At the RPBE level, ordered CoTa1.5Nb1.5S6 (P321, no. 150) shows an electronic DOS in a window of about ±0.4 eV centered on the Fermi energy of 0.468 states/eV per atom.

At the RPBE level, the C(i)⁰ defect in ordered Zr0.5Ti0.5Si2 (F222, no. 22) (calculated in a cell of 36 atoms) shows an electronic DOS in a window of about ±0.4 eV centered on the Fermi energy of 0.318 states/eV per atom.

According to r²SCAN, CoRu (P4/mmm, no. 123) has an electronic DOS in a window of about ±0.4 eV centered on the Fermi energy of 1.274 states/eV per atom, a spin polarisation near the Fermi level of -15.77 % and a largest local magnetic moment (spin contribution) of 1.403 μB.

According to rev-vdW-DF2, Nb2W2Al11Zn (Cm) (far pair) has an electronic DOS in a window of about ±0.4 eV centered on the Fermi energy of 0.278 states/eV per atom.

At the PBEsol level, vanadium on the W site in WReO6 (P4/mmm, no. 123) (1 out of 4) (remark: doubtful) shows an electronic DOS in a window of about ±0.4 eV centered on the Fermi energy of 0.156 states/eV per atom.

According to PBE, the Al(Ge) defect in a sheet of GeGaSbTe4 (1 out of 4) has an electronic DOS in a window of about ±0.4 eV centered on the Fermi energy of 0.375 states/eV per atom.

According to RPBE, the In(Sn) defect in ordered Sn0.5Si1.5GeC (P3m1, no. 156) (1 out of 4) (remark: doubtful) has an electronic DOS in a window of about ±0.4 eV centered on the Fermi energy of 0.101 states/eV per atom.

According to PBE, TaWN2 (Pmm2, no. 25) has an electronic DOS in a window of about ±0.4 eV centered on the Fermi energy of 0.398 states/eV per atom.

At the PBE+D3(BJ) level, the Sb(W) defect (site 1 of 3) in TaW3S4Se4 (P3m1, no. 156) (1 out of 9) shows an electronic DOS in a window of about ±0.4 eV centered on the Fermi energy of 0.272 states/eV per atom.

According to PBEsol, the Zr(Nb) defect in NbMoRu2 (P4/mmm, no. 123) (1 out of 8) has an electronic DOS in a window of about ±0.4 eV centered on the Fermi energy of 1.054 states/eV per atom.

According to PBEsol, the Ge(As) defect in ordered NbAs0.5P0.5 (Imm2, no. 44) (doped with 20% germanium) (remark: doubtful) has an electronic DOS in a window of about ±0.4 eV centered on the Fermi energy of 0.344 states/eV per atom.

At the revPBE level, Co substituting for Mn (3-fold site) in Mn2RuPtP2 (Pmn21) (12.5% Co) shows an electronic DOS in a window of about ±0.4 eV centered on the Fermi energy of 0.457 states/eV per atom, a spin polarisation near the Fermi level of -30.09 %, a net spin magnetic moment per cell of 22.58 μB and a largest local magnetic moment (spin contribution) of 3.117 μB.

At the rVV10 level, I substituting for Te in Hf2S2SeTe (P3m1) (1 in 4) shows an electronic DOS in a window of about ±0.4 eV centered on the Fermi energy of 0.320 states/eV per atom.

At the LDA level, VCoSi (Pnma) shows an electronic DOS in a window of about ±0.4 eV centered on the Fermi energy of 0.763 states/eV per atom.

According to PBE, the Cd(Sb) defect in Pt2Bi3Sb (R-3, no. 148) (1 out of 4) has an electronic DOS in a window of about ±0.4 eV centered on the Fermi energy of 0.415 states/eV per atom.

According to r²SCAN, Pt6SeS5Te6 (P31m, no. 157) has an electronic DOS in a window of about ±0.4 eV centered on the Fermi energy of 0.359 states/eV per atom.